gas-phase ionizing electron–CF$_{3}$SH collision yielding H + CF$_{3}$S⁺ + 2e with the ion in a rearranged structure, parent molecule: trifluoromethanethiol by B2GP-PLYP-D3(BJ)//ωB97X-D3(BJ) (remark: not checked against measurements) -> thermochemical reaction threshold ΔE(0 K) 13.16 eV
otherwise H-covered Si(110), reaction BH3(g) → BH2* + H* (dissociative adsorption; BH2 goes to the Ge atom and H to the Si atom) at two bonded surface atoms (bare Si and bare Ge), 1.25 nm² cell by r2SCAN+rVV10 -> d(B–Ge) at the TS (bond formed) 2.05 Å, d(H–Si) at the TS (bond formed) 1.54 Å, TS bond length of the B–H bond that is cleaved 1.80 Å, lower-bound estimate of the transition structure's imaginary frequency 386 cm-1
pseudomorphic Fe on Ir(110) by RPBE (remark: the same calculation in r2SCAN+rVV10 missed its lab check on wetting) -> layer 1 addition energy per atom, relative to the equilibrium bulk metal (negative: wets) -0.54 eV, differential formation energy per atom of monolayer 2 (reference: unstrained bulk metal) 0.27 eV, differential formation energy per atom of monolayer 3 (reference: unstrained bulk metal) -0.04 eV, change in surface free energy from the first ML at 0 K, with the metal chemical potential set to the bulk metal -0.81 J m⁻², per-atom atomization energy of the first adsorbed monolayer, to free atoms and the bare substrate 4.81 eV, energy per atom for the first ML to go subsurface, under the outermost substrate layer 0.39 eV
reaction Mo((CH3)3CN)2Cl* → Mo((CH3)3CN)2* + Cl* on Mo(110) by optB88-vdW//rev-vdW-DF2 (remark: the same calculation in rev-vdW-DF2 missed its lab check; the barrier may be too low, as DFT didn't follow the whole path) -> E$_{TS}$ − E$_{IS}$, with the adsorbed reactant as initial state 0.27 eV